| formula | space group | theory | mean distance from Ca to its 2 nearest neighbours [Å] |
|---|---|---|---|
| SrCa₃As₂H₂ | Fmmm | PBEsol | 2.378 |
| Sr₂Ca₄SnGeO₂ | Cmmm | PBEsol | 2.389 |
| NaLiBaCa5N2 | Amm2 | PBEsol | 2.376 |